Computed values

compound  space group  case  theory  remark  result
α-Al2O3  R-3c  pair made of a missing Al atom and H in an interstitial position (v_Al–H_i), charge -2, C1 symmetry, local vibrational mode: the 3rd highest of 3, a bend or wag of H across its bond to O  RPBE at r²SCAN's lattice  -  harmonic wavenumber ν̃ 917 cm-1
α-cristobalite SiO2(101) with 4.9 single silanols per nm²  -  band of the O-H stretch of hydrogen-bonded OH bonded to Hf and Si (one mode per cell) at the reacting site before the step O-HfCl3* + N2H4 → O-HfCl2(NHNH2)* + HCl (earlier: HfCl4 binds at O-H and loses Cl as HCl), 1.6 nm² cell  r²SCAN+rVV10  such values missed their lab check in r2SCAN+rVV10  band position (harmonic approximation) 3537 cm-1; vibrational wavenumber in the harmonic approximation with hydrogen exchanged for deuterium 2576 cm-1
fully passivated Si(100)-2×1 with one NH2 on each dimer atom along one side of the row and one H on each along the other  -  band of the Si-H stretch of SiH bonded to three Si (2 modes per cell) at the reacting site after the step N-H* + MoO2Cl2 → N-MoO2Cl* + HCl, A_cell = 1.2 nm²  rev-vdW-DF2  the product may have lower forms  intensity-weighted band center in the harmonic approximation 2087 cm-1
wurtzite GaN  P63mc  Sc on Ga's site next to interstitial H, charge -1, Cs symmetry, local vibrational mode: the 3rd highest of 4  HSE06 at r²SCAN's lattice  -  harmonic wavenumber ν̃ 1194 cm-1
c-In2O3  -  pair made of a missing In atom and H in an interstitial position (v_In–H_i), charge -2, C1 symmetry, local vibrational mode: the 2nd highest of 3, a bend or wag of H across its bond to O  DFT-r2SCAN  -  harmonic wavenumber ν̃ 983 cm-1; harmonic vibrational frequency of the deuterated defect (H → D) 715 cm-1; harmonic vibrational frequency with ¹⁸O substituted for ¹⁶O at an O site 0.99 Å from the defect H atom 981 cm-1
pristine Mo(110) slab  -  band of the rock of NH2 bonded to two Mo (one mode per cell) at the reacting site after the step NH3 → NH2* + H* (NH3 dissociates at a bond to H), A_cell = 1.1 nm²  DFT-PBEsol  such values missed their lab check in r2SCAN+rVV10; the product may have lower forms  band position (harmonic approximation) 596 cm-1
monoclinic ZrO2  P21/c  N on O's site next to interstitial H, charge +2, at a 3-fold site of O, C1 symmetry, local vibrational mode: the 3rd highest of 3, mainly a stretch of O-N  HSE06 at r²SCAN's lattice  its lab check passed, but had no case like this  harmonic wavenumber ν̃ 955 cm-1
HfSiO4  I41/amd  Ti on Hf's site next to interstitial H, charge +1, C1 symmetry, local vibrational mode: the 4th highest of 4, in a phonon gap  DFT-r2SCAN  its lab check passed, but had no case like this  harmonic wavenumber ν̃ 741 cm-1
β-Si3N4  P63/m  pair made of Si-site B and Si-site C (BSi–CSi), charge +1, Cs symmetry, local vibrational mode: the 2nd highest of 4 found about its light atoms  HSE06 at r²SCAN's lattice  further local modes may be missing  harmonic wavenumber ν̃ 1246 cm-1
gaseous SnO(OH)  -  name: hydroxooxotin  ωB97X-D3(BJ)  -  ω_1 (harmonic, 6 modes in ascending order) 156 cm-1; ω_2 (harmonic, 6 modes in ascending order) 414 cm-1; ω_3 (harmonic, 6 modes in ascending order) 557 cm-1; ω_4 (harmonic, 6 modes in ascending order) 624 cm-1; ω_5 (harmonic, 6 modes in ascending order) 756 cm-1; ω_6 (harmonic, 6 modes in ascending order) 3877 cm-1
bare monoclinic HfO2 (-111) slab  -  band of the antisymmetric deformation of CH3 bonded to N (the lower in wavenumber of 2 such; 2 modes per cell) at the reacting site after the step SiMe3(NMe2) → SiMe3* + NMe2*, A_cell = 1.3 nm²  rev-vdW-DF2  such values missed their lab check in r2SCAN+rVV10; the product may have lower forms  intensity-weighted band center in the harmonic approximation 1424 cm-1
ZrHfO4  Pc  pair made of Hf-site Y and H in an interstitial position (Y_Hf–H_i), polar orthorhombic phase, Hf and Zr in alternate (001) planes, charge -2, C1 symmetry, local vibrational mode: the 3rd highest of 3  RPBE at r²SCAN's lattice  -  harmonic wavenumber ν̃ 1072 cm-1
otherwise H-passivated (110) surface of Ge  -  band of the Ge-H stretch of GeH bonded to three Ge (2 modes per cell) at the reacting site after the step SiH4(g) → SiH3* + H* (at two bonded surface atoms (bare Ge and bare Ge)), A_cell = 1.4 nm²  rev-vdW-DF2  the product may have lower forms  intensity-weighted band center in the harmonic approximation 1950 cm-1
4H-SiC  -  pair made of Si-site B and a C interstitial (B_Si–C_i), 4H polytype, charge -1, Cs symmetry, local vibrational mode: the 2nd highest of 3  DFT-r2SCAN  -  harmonic wavenumber ν̃ 1042 cm-1; harmonic vibrational frequency with the defect's ¹¹B replaced by ¹⁰B 1067 cm-1; harmonic frequency with ¹³C replacing one ¹²C atom 1.57 Å from the defect's B 1029 cm-1
gaseous MnOBr2  -  name: dibromooxomanganese  ωB97X-D3(BJ)  -  ω_1 (harmonic, 6 modes in ascending order) 75 cm-1; ω_2 (harmonic, 6 modes in ascending order) 102 cm-1; ω_3 (harmonic, 6 modes in ascending order) 195 cm-1; ω_4 (harmonic, 6 modes in ascending order) 278 cm-1; ω_5 (harmonic, 6 modes in ascending order) 417 cm-1; ω_6 (harmonic, 6 modes in ascending order) 956 cm-1
pristine Ru(0001) slab  -  band of the symmetric C-H stretch of CH3 bonded to C (one mode per cell) at the reacting site before the step Et* + H* → C2H6 (earlier: C2H6 dissociates at a bond to H), A_cell = 1.0 nm²  DFT-PBEsol  such values missed their lab check in r2SCAN+rVV10  band position (harmonic approximation) 2933 cm-1
clean Si0.25Ge0.75(001)-2×1  -  band of the Ge-H stretch of GeH3 bonded to Si (one mode per cell) at the reacting site after the step GeH4(g) → GeH3* + H* (at the two atoms of one dimer (bare Si and bare Si)), A_cell = 2.5 nm²  rev-vdW-DF2  the product may have lower forms  band position (harmonic approximation) 2049 cm-1
MgO  -  pair made of Mg-site B and H in an interstitial position (B_Mg–H_i), charge 0, C3v symmetry, local vibrational mode: the 2nd highest of 4, a bend or wag of H across its bond to B, 2-fold degenerate  RPBE at r²SCAN's lattice  -  harmonic wavenumber ν̃ 1180 cm-1
gaseous SOBr⁻  -  triplet, anion of: bromooxosulfur  ωB97X-D3(BJ)  a ground state's spin is unsure  ω_1 (harmonic, 4 modes in ascending order) 70 cm-1; ω_2 (harmonic, 4 modes in ascending order) 70 cm-1; ω_3 (harmonic, 4 modes in ascending order) 106 cm-1; ω_4 (harmonic, 4 modes in ascending order) 1155 cm-1
AlN(0001) with Al on-top site coverages θ(OH) = 0.75 and θ(H2O) = 0.25  -  band of the scissor of OH2 bonded to Al (the higher in wavenumber of 2 such; one mode per cell), A_cell = 1.0 nm²  rev-vdW-DF2  the slab has an unscreened polarization field  band position (harmonic approximation) 1548 cm-1
gaseous RhFCl⁺  -  triplet, cation of: chlorofluororhodium  ωB97X-D3(BJ)  a ground state's spin is unsure  ω_1 (harmonic, 4 modes in ascending order) 126 cm-1; ω_2 (harmonic, 4 modes in ascending order) 128 cm-1; ω_3 (harmonic, 4 modes in ascending order) 494 cm-1; ω_4 (harmonic, 4 modes in ascending order) 751 cm-1
gaseous Fe(CO)⁻  -  quartet, anion of: carbonyliron  ωB97X-D3(BJ)  -  ω_1 (harmonic, 4 modes in ascending order) 280 cm-1; ω_2 (harmonic, 4 modes in ascending order) 282 cm-1; ω_3 (harmonic, 4 modes in ascending order) 476 cm-1; ω_4 (harmonic, 4 modes in ascending order) 1860 cm-1
anatase TiO2  I41/amd  F on O's site next to interstitial H, charge +2, C1 but nearly Cs symmetry, local vibrational mode: the highest of 2, mainly a stretch of O-H  HSE06 at r²SCAN's lattice  the defect's name may not fit its relaxed structure  harmonic wavenumber ν̃ 3640 cm-1